Relaxed structures from a DFT study of an ordered alloy with Be on 1 of 16 Ge sites in Ge (Fd-3m); neutral Ge15Be cell of symmetry R3m, in tension along [111]

They can include metastable forms, forms that only their symmetry keeps from distorting, and reference structures, such as a clean host or a free molecule. Many lattices were held, and may come from another functional.

The crystal with its guest (Ge15Be), relaxed in r2SCAN with its tensile strain held at 1% and its other strains free:
{"group": "R3m", "cell": {"a": 7.936, "c": 19.672}, "sites": [["Be", "3a", 0, 0, 0.0006], ["Ge", "3a", 0, 0, 0.1167], ["Ge", "3a", 0, 0, 0.5003], ["Ge", "3a", 0, 0, 0.6257], ["Ge", "9b", 0.0059, 0.5029, 0.9989], ["Ge", "9b", 0.022, 0.511, 0.6272], ["Ge", "9b", 0.168, 0.3359, 0.4578], ["Ge", "9b", 0.1697, 0.3393, 0.835]]}

The crystal with its guest (Ge15Be), relaxed in r2SCAN with its tensile strain held at 2.5% and its other strains free:
{"group": "R3m", "cell": {"a": 7.913, "c": 19.964}, "sites": [["Be", "3a", 0, 0, 0.0018], ["Ge", "3a", 0, 0, 0.1167], ["Ge", "3a", 0, 0, 0.5004], ["Ge", "3a", 0, 0, 0.625], ["Ge", "9b", 0.0056, 0.5028, 0.9994], ["Ge", "9b", 0.0223, 0.5112, 0.6265], ["Ge", "9b", 0.1681, 0.3362, 0.4574], ["Ge", "9b", 0.1698, 0.3396, 0.8354]]}

The crystal with its guest (Ge15Be), relaxed in r2SCAN with its tensile strain held at 5% and its other strains free:
{"group": "R3m", "cell": {"a": 7.865, "c": 20.451}, "sites": [["Be", "3a", 0, 0, 0.9961], ["Ge", "3a", 0, 0, 0.3759], ["Ge", "3a", 0, 0, 0.4991], ["Ge", "3a", 0, 0, 0.8837], ["Ge", "9b", 0.0032, 0.5016, 0.8766], ["Ge", "9b", 0.0068, 0.5034, 0.4972], ["Ge", "9b", 0.1692, 0.3385, 0.3331], ["Ge", "9b", 0.1781, 0.3562, 0.7082]]}

The crystal with its guest (Ge15Be), relaxed in r2SCAN with its tensile strain held at 7.5% and its other strains free:
{"group": "R3m", "cell": {"a": 7.825, "c": 20.938}, "sites": [["Be", "3a", 0, 0, 0.0049], ["Ge", "3a", 0, 0, 0.1159], ["Ge", "3a", 0, 0, 0.5016], ["Ge", "3a", 0, 0, 0.6239], ["Ge", "9b", 0.0053, 0.5027, 0.0009], ["Ge", "9b", 0.0234, 0.5117, 0.6241], ["Ge", "9b", 0.1683, 0.3367, 0.4562], ["Ge", "9b", 0.1704, 0.3408, 0.8367]]}

The crystal with its guest (Ge15Be), relaxed in r2SCAN with its tensile strain held at 10% and its other strains free:
{"group": "R3m", "cell": {"a": 7.803, "c": 21.425}, "sites": [["Be", "3a", 0, 0, 0.0052], ["Ge", "3a", 0, 0, 0.1159], ["Ge", "3a", 0, 0, 0.5019], ["Ge", "3a", 0, 0, 0.6235], ["Ge", "9b", 0.0054, 0.5027, 0.0012], ["Ge", "9b", 0.0237, 0.5119, 0.6236], ["Ge", "9b", 0.1684, 0.3368, 0.4561], ["Ge", "9b", 0.1705, 0.341, 0.8369]]}

The crystal with its guest (Ge15Be), relaxed in r2SCAN with its tensile strain held at 12.5% and its other strains free:
{"group": "R3m", "cell": {"a": 7.784, "c": 21.912}, "sites": [["Be", "3a", 0, 0, 0.9944], ["Ge", "3a", 0, 0, 0.3765], ["Ge", "3a", 0, 0, 0.4979], ["Ge", "3a", 0, 0, 0.8838], ["Ge", "9b", 0.0035, 0.5018, 0.8774], ["Ge", "9b", 0.0077, 0.5038, 0.4963], ["Ge", "9b", 0.1695, 0.3389, 0.3321], ["Ge", "9b", 0.1788, 0.3576, 0.71]]}

The crystal with its guest (Ge15Be), relaxed in r2SCAN with its tensile strain held at 15% and its other strains free:
{"group": "R3m", "cell": {"a": 7.768, "c": 22.399}, "sites": [["Be", "3a", 0, 0, 0.0056], ["Ge", "3a", 0, 0, 0.1166], ["Ge", "3a", 0, 0, 0.5022], ["Ge", "3a", 0, 0, 0.6236], ["Ge", "9b", 0.0057, 0.5029, 0.0012], ["Ge", "9b", 0.0247, 0.5123, 0.6231], ["Ge", "9b", 0.1685, 0.3369, 0.456], ["Ge", "9b", 0.1704, 0.3409, 0.8371]]}

The crystal with its guest (Ge15Be), relaxed in r2SCAN with its tensile strain held at 17.5% and its other strains free:
{"group": "R3m", "cell": {"a": 7.759, "c": 22.886}, "sites": [["Be", "3a", 0, 0, 0.9949], ["Ge", "3a", 0, 0, 0.3762], ["Ge", "3a", 0, 0, 0.4979], ["Ge", "3a", 0, 0, 0.8833], ["Ge", "9b", 0.0038, 0.5019, 0.877], ["Ge", "9b", 0.0078, 0.5039, 0.4963], ["Ge", "9b", 0.1695, 0.3391, 0.3322], ["Ge", "9b", 0.179, 0.358, 0.7104]]}

The crystal with its guest (Ge15Be), relaxed in r2SCAN with its tensile strain held at 20% and its other strains free:
{"group": "R3m", "cell": {"a": 7.746, "c": 23.373}, "sites": [["Be", "3a", 0, 0, 0.0043], ["Ge", "3a", 0, 0, 0.1172], ["Ge", "3a", 0, 0, 0.502], ["Ge", "3a", 0, 0, 0.6242], ["Ge", "9b", 0.0059, 0.503, 0.0009], ["Ge", "9b", 0.0243, 0.5122, 0.623], ["Ge", "9b", 0.1686, 0.3372, 0.4567], ["Ge", "9b", 0.1706, 0.3412, 0.8369]]}

The crystal with its guest (Ge15Be), relaxed in r2SCAN with its tensile strain held at 22.5% and its other strains free:
{"group": "R3m", "cell": {"a": 7.749, "c": 23.86}, "sites": [["Be", "3a", 0, 0, 0.0022], ["Ge", "3a", 0, 0, 0.1178], ["Ge", "3a", 0, 0, 0.5018], ["Ge", "3a", 0, 0, 0.6249], ["Ge", "9b", 0.0061, 0.503, 0.0003], ["Ge", "9b", 0.0231, 0.5116, 0.6232], ["Ge", "9b", 0.1684, 0.3369, 0.4576], ["Ge", "9b", 0.1706, 0.3413, 0.8367]]}

The crystal with its guest (Ge15Be), relaxed in r2SCAN with its tensile strain held at 25% and its other strains free:
{"group": "R3m", "cell": {"a": 7.935, "c": 24.347}, "sites": [["Be", "3a", 0, 0, 0.0375], ["Ge", "3a", 0, 0, 0.3802], ["Ge", "3a", 0, 0, 0.493], ["Ge", "3a", 0, 0, 0.8366], ["Ge", "9b", 0.1689, 0.3378, 0.3451], ["Ge", "9b", 0.1691, 0.3382, 0.2015], ["Ge", "9b", 0.1727, 0.3454, 0.7135], ["Ge", "9b", 0.1747, 0.3494, 0.8241]]}

The crystal with its guest (Ge15Be), relaxed in r2SCAN with its tensile strain held at 21.1% and its other strains free:
{"group": "R3m", "cell": {"a": 7.75, "c": 23.587}, "sites": [["Be", "3a", 0, 0, 0.997], ["Ge", "3a", 0, 0, 0.3758], ["Ge", "3a", 0, 0, 0.4981], ["Ge", "3a", 0, 0, 0.8823], ["Ge", "9b", 0.0037, 0.5019, 0.8762], ["Ge", "9b", 0.0079, 0.5039, 0.4963], ["Ge", "9b", 0.1696, 0.3393, 0.3328], ["Ge", "9b", 0.1785, 0.3571, 0.7103]]}

The crystal with its guest (Ge15Be), relaxed in PBEsol with its tensile strain held at 1% and its other strains free:
{"group": "R3m", "cell": {"a": 7.918, "c": 19.627}, "sites": [["Be", "3a", 0, 0, 0.0006], ["Ge", "3a", 0, 0, 0.1158], ["Ge", "3a", 0, 0, 0.5003], ["Ge", "3a", 0, 0, 0.6258], ["Ge", "9b", 0.0071, 0.5036, 0.9986], ["Ge", "9b", 0.0247, 0.5123, 0.6276], ["Ge", "9b", 0.1684, 0.3367, 0.4576], ["Ge", "9b", 0.1703, 0.3406, 0.8354]]}

The crystal with its guest (Ge15Be), relaxed in PBEsol with its tensile strain held at 2.5% and its other strains free:
{"group": "R3m", "cell": {"a": 7.896, "c": 19.918}, "sites": [["Be", "3a", 0, 0, 0.0018], ["Ge", "3a", 0, 0, 0.1158], ["Ge", "3a", 0, 0, 0.5006], ["Ge", "3a", 0, 0, 0.6253], ["Ge", "9b", 0.0071, 0.5035, 0.9991], ["Ge", "9b", 0.0251, 0.5126, 0.6268], ["Ge", "9b", 0.1684, 0.3368, 0.4572], ["Ge", "9b", 0.1704, 0.3408, 0.8358]]}

The crystal with its guest (Ge15Be), relaxed in PBEsol with its tensile strain held at 5% and its other strains free:
{"group": "R3m", "cell": {"a": 7.839, "c": 20.404}, "sites": [["Be", "3a", 0, 0, 0.9963], ["Ge", "3a", 0, 0, 0.3756], ["Ge", "3a", 0, 0, 0.4987], ["Ge", "3a", 0, 0, 0.8846], ["Ge", "9b", 0.0039, 0.502, 0.8769], ["Ge", "9b", 0.0079, 0.504, 0.4968], ["Ge", "9b", 0.1702, 0.3404, 0.3333], ["Ge", "9b", 0.1798, 0.3596, 0.7079]]}

The crystal with its guest (Ge15Be), relaxed in PBEsol with its tensile strain held at 7.5% and its other strains free:
{"group": "R3m", "cell": {"a": 7.797, "c": 20.89}, "sites": [["Be", "3a", 0, 0, 0.005], ["Ge", "3a", 0, 0, 0.1154], ["Ge", "3a", 0, 0, 0.5019], ["Ge", "3a", 0, 0, 0.6239], ["Ge", "9b", 0.0073, 0.5036, 0.0006], ["Ge", "9b", 0.0272, 0.5136, 0.6244], ["Ge", "9b", 0.1687, 0.3374, 0.4558], ["Ge", "9b", 0.1707, 0.3414, 0.8371]]}

The crystal with its guest (Ge15Be), relaxed in PBEsol with its tensile strain held at 10% and its other strains free:
{"group": "R3m", "cell": {"a": 7.764, "c": 21.375}, "sites": [["Be", "3a", 0, 0, 0.9943], ["Ge", "3a", 0, 0, 0.3765], ["Ge", "3a", 0, 0, 0.4977], ["Ge", "3a", 0, 0, 0.8844], ["Ge", "9b", 0.0041, 0.5021, 0.8779], ["Ge", "9b", 0.008, 0.504, 0.4959], ["Ge", "9b", 0.1704, 0.3409, 0.3324], ["Ge", "9b", 0.1807, 0.3613, 0.7095]]}

The crystal with its guest (Ge15Be), relaxed in PBEsol with its tensile strain held at 12.5% and its other strains free:
{"group": "R3m", "cell": {"a": 7.734, "c": 21.861}, "sites": [["Be", "3a", 0, 0, 0.9936], ["Ge", "3a", 0, 0, 0.3766], ["Ge", "3a", 0, 0, 0.4973], ["Ge", "3a", 0, 0, 0.8843], ["Ge", "9b", 0.0042, 0.5021, 0.8782], ["Ge", "9b", 0.008, 0.504, 0.4956], ["Ge", "9b", 0.1706, 0.3411, 0.3321], ["Ge", "9b", 0.1811, 0.3621, 0.7101]]}

The crystal with its guest (Ge15Be), relaxed in PBEsol with its tensile strain held at 15% and its other strains free:
{"group": "R3m", "cell": {"a": 7.723, "c": 22.347}, "sites": [["Be", "3a", 0, 0, 0.0061], ["Ge", "3a", 0, 0, 0.1161], ["Ge", "3a", 0, 0, 0.503], ["Ge", "3a", 0, 0, 0.6235], ["Ge", "9b", 0.0081, 0.5041, 0.0012], ["Ge", "9b", 0.029, 0.5145, 0.6231], ["Ge", "9b", 0.1687, 0.3374, 0.4551], ["Ge", "9b", 0.1706, 0.3412, 0.8377]]}

The crystal with its guest (Ge15Be), relaxed in PBEsol with its tensile strain held at 17.5% and its other strains free:
{"group": "R3m", "cell": {"a": 7.701, "c": 22.833}, "sites": [["Be", "3a", 0, 0, 0.0062], ["Ge", "3a", 0, 0, 0.1163], ["Ge", "3a", 0, 0, 0.503], ["Ge", "3a", 0, 0, 0.6234], ["Ge", "9b", 0.0085, 0.5043, 0.0013], ["Ge", "9b", 0.0297, 0.5148, 0.6228], ["Ge", "9b", 0.1688, 0.3375, 0.4552], ["Ge", "9b", 0.1706, 0.3411, 0.8378]]}

The crystal with its guest (Ge15Be), relaxed in PBEsol with its tensile strain held at 22.5% and its other strains free:
{"group": "R3m", "cell": {"a": 7.65, "c": 23.804}, "sites": [["Be", "3a", 0, 0, 0.0056], ["Ge", "3a", 0, 0, 0.1169], ["Ge", "3a", 0, 0, 0.5033], ["Ge", "3a", 0, 0, 0.6237], ["Ge", "9b", 0.009, 0.5045, 0.0009], ["Ge", "9b", 0.0304, 0.5152, 0.6225], ["Ge", "9b", 0.1688, 0.3375, 0.4555], ["Ge", "9b", 0.1703, 0.3406, 0.838]]}

The crystal with its guest (Ge15Be), relaxed in PBEsol with its tensile strain held at 25% and its other strains free:
{"group": "R3m", "cell": {"a": 7.617, "c": 24.29}, "sites": [["Be", "3a", 0, 0, 0.9955], ["Ge", "3a", 0, 0, 0.3759], ["Ge", "3a", 0, 0, 0.4964], ["Ge", "3a", 0, 0, 0.8829], ["Ge", "9b", 0.0041, 0.502, 0.8773], ["Ge", "9b", 0.0074, 0.5037, 0.495], ["Ge", "9b", 0.1711, 0.3422, 0.333], ["Ge", "9b", 0.1814, 0.3627, 0.7111]]}

The crystal with its guest (Ge15Be), relaxed in PBEsol with its tensile strain held at 20% and its other strains free:
{"group": "R3m", "cell": {"a": 7.691, "c": 23.319}, "sites": [["Be", "3a", 0, 0, 0.9942], ["Ge", "3a", 0, 0, 0.3765], ["Ge", "3a", 0, 0, 0.497], ["Ge", "3a", 0, 0, 0.8834], ["Ge", "9b", 0.0043, 0.5022, 0.8779], ["Ge", "9b", 0.0077, 0.5039, 0.4955], ["Ge", "9b", 0.171, 0.342, 0.3322], ["Ge", "9b", 0.1815, 0.363, 0.7107]]}

The crystal with its guest (Ge15Be), relaxed in PBEsol with its tensile strain held at 21.1% and its other strains free:
{"group": "R3m", "cell": {"a": 7.674, "c": 23.532}, "sites": [["Be", "3a", 0, 0, 0.9944], ["Ge", "3a", 0, 0, 0.3765], ["Ge", "3a", 0, 0, 0.4969], ["Ge", "3a", 0, 0, 0.8832], ["Ge", "9b", 0.0043, 0.5022, 0.8778], ["Ge", "9b", 0.0076, 0.5038, 0.4954], ["Ge", "9b", 0.171, 0.3421, 0.3323], ["Ge", "9b", 0.1815, 0.3631, 0.7108]]}

The crystal with its guest (Ge15Be), relaxed in RPBE with its tensile strain held at 1% and its other strains free:
{"group": "R3m", "cell": {"a": 8.116, "c": 20.116}, "sites": [["Be", "3a", 0, 0, 0.9995], ["Ge", "3a", 0, 0, 0.3742], ["Ge", "3a", 0, 0, 0.4998], ["Ge", "3a", 0, 0, 0.8841], ["Ge", "9b", 0.0032, 0.5016, 0.8756], ["Ge", "9b", 0.0069, 0.5035, 0.4981], ["Ge", "9b", 0.17, 0.3401, 0.3347], ["Ge", "9b", 0.1789, 0.3578, 0.7058]]}

The crystal with its guest (Ge15Be), relaxed in RPBE with its tensile strain held at 2.5% and its other strains free:
{"group": "R3m", "cell": {"a": 8.098, "c": 20.415}, "sites": [["Be", "3a", 0, 0, 0.9986], ["Ge", "3a", 0, 0, 0.3747], ["Ge", "3a", 0, 0, 0.4995], ["Ge", "3a", 0, 0, 0.8842], ["Ge", "9b", 0.0033, 0.5017, 0.876], ["Ge", "9b", 0.0071, 0.5035, 0.4977], ["Ge", "9b", 0.17, 0.3399, 0.3342], ["Ge", "9b", 0.179, 0.358, 0.7064]]}

The crystal with its guest (Ge15Be), relaxed in RPBE with its tensile strain held at 5% and its other strains free:
{"group": "R3m", "cell": {"a": 8.056, "c": 20.913}, "sites": [["Be", "3a", 0, 0, 0.0029], ["Ge", "3a", 0, 0, 0.1153], ["Ge", "3a", 0, 0, 0.5011], ["Ge", "3a", 0, 0, 0.6247], ["Ge", "9b", 0.0065, 0.5032, 0], ["Ge", "9b", 0.0252, 0.5126, 0.6257], ["Ge", "9b", 0.1685, 0.337, 0.4568], ["Ge", "9b", 0.1705, 0.3411, 0.8362]]}

The crystal with its guest (Ge15Be), relaxed in RPBE with its tensile strain held at 7.5% and its other strains free:
{"group": "R3m", "cell": {"a": 8.013, "c": 21.411}, "sites": [["Be", "3a", 0, 0, 0.996], ["Ge", "3a", 0, 0, 0.376], ["Ge", "3a", 0, 0, 0.4983], ["Ge", "3a", 0, 0, 0.8848], ["Ge", "9b", 0.0037, 0.5018, 0.8773], ["Ge", "9b", 0.0078, 0.5039, 0.4965], ["Ge", "9b", 0.17, 0.34, 0.3328], ["Ge", "9b", 0.1798, 0.3595, 0.7084]]}

The crystal with its guest (Ge15Be), relaxed in RPBE with its tensile strain held at 10% and its other strains free:
{"group": "R3m", "cell": {"a": 7.999, "c": 21.909}, "sites": [["Be", "3a", 0, 0, 0.0044], ["Ge", "3a", 0, 0, 0.1153], ["Ge", "3a", 0, 0, 0.5021], ["Ge", "3a", 0, 0, 0.6238], ["Ge", "9b", 0.0068, 0.5034, 0.0008], ["Ge", "9b", 0.0267, 0.5133, 0.6245], ["Ge", "9b", 0.1685, 0.3369, 0.4558], ["Ge", "9b", 0.1705, 0.3411, 0.8371]]}

The crystal with its guest (Ge15Be), relaxed in RPBE with its tensile strain held at 12.5% and its other strains free:
{"group": "R3m", "cell": {"a": 7.973, "c": 22.407}, "sites": [["Be", "3a", 0, 0, 0.9953], ["Ge", "3a", 0, 0, 0.3762], ["Ge", "3a", 0, 0, 0.4979], ["Ge", "3a", 0, 0, 0.8847], ["Ge", "9b", 0.0041, 0.5021, 0.8775], ["Ge", "9b", 0.0084, 0.5042, 0.4962], ["Ge", "9b", 0.17, 0.34, 0.3323], ["Ge", "9b", 0.18, 0.3599, 0.7093]]}

The crystal with its guest (Ge15Be), relaxed in RPBE with its tensile strain held at 15% and its other strains free:
{"group": "R3m", "cell": {"a": 7.949, "c": 22.905}, "sites": [["Be", "3a", 0, 0, 0.9955], ["Ge", "3a", 0, 0, 0.3762], ["Ge", "3a", 0, 0, 0.4977], ["Ge", "3a", 0, 0, 0.8846], ["Ge", "9b", 0.004, 0.502, 0.8776], ["Ge", "9b", 0.0082, 0.5041, 0.496], ["Ge", "9b", 0.1702, 0.3405, 0.3323], ["Ge", "9b", 0.1803, 0.3605, 0.7095]]}

The crystal with its guest (Ge15Be), relaxed in RPBE with its tensile strain held at 17.5% and its other strains free:
{"group": "R3m", "cell": {"a": 7.936, "c": 23.403}, "sites": [["Be", "3a", 0, 0, 0.9963], ["Ge", "3a", 0, 0, 0.3761], ["Ge", "3a", 0, 0, 0.4975], ["Ge", "3a", 0, 0, 0.8844], ["Ge", "9b", 0.0037, 0.5018, 0.8776], ["Ge", "9b", 0.0079, 0.5039, 0.496], ["Ge", "9b", 0.1706, 0.3411, 0.3324], ["Ge", "9b", 0.1805, 0.361, 0.7093]]}

The crystal with its guest (Ge15Be), relaxed in RPBE with its tensile strain held at 22.5% and its other strains free:
{"group": "R3m", "cell": {"a": 7.921, "c": 24.398}, "sites": [["Be", "3a", 0, 0, 0.9993], ["Ge", "3a", 0, 0, 0.1166], ["Ge", "3a", 0, 0, 0.5021], ["Ge", "3a", 0, 0, 0.6247], ["Ge", "9b", 0.0072, 0.5036, 0.0004], ["Ge", "9b", 0.0248, 0.5124, 0.6242], ["Ge", "9b", 0.1689, 0.3379, 0.4573], ["Ge", "9b", 0.1713, 0.3426, 0.8372]]}

The crystal with its guest (Ge15Be), relaxed in RPBE with its tensile strain held at 25% and its other strains free:
{"group": "R3m", "cell": {"a": 8.136, "c": 24.896}, "sites": [["Be", "3a", 0, 0, 0.9611], ["Ge", "3a", 0, 0, 0.1656], ["Ge", "3a", 0, 0, 0.5082], ["Ge", "3a", 0, 0, 0.6194], ["Ge", "9b", 0.0052, 0.5026, 0.9859], ["Ge", "9b", 0.0055, 0.5028, 0.1333], ["Ge", "9b", 0.014, 0.507, 0.6191], ["Ge", "9b", 0.0173, 0.5086, 0.5103]]}

The crystal with its guest (Ge15Be), relaxed in RPBE with its tensile strain held at 20% and its other strains free:
{"group": "R3m", "cell": {"a": 7.933, "c": 23.9}, "sites": [["Be", "3a", 0, 0, 0.0021], ["Ge", "3a", 0, 0, 0.116], ["Ge", "3a", 0, 0, 0.5021], ["Ge", "3a", 0, 0, 0.6243], ["Ge", "9b", 0.0072, 0.5036, 0.0008], ["Ge", "9b", 0.0262, 0.5131, 0.624], ["Ge", "9b", 0.1689, 0.3378, 0.4565], ["Ge", "9b", 0.1711, 0.3422, 0.8372]]}
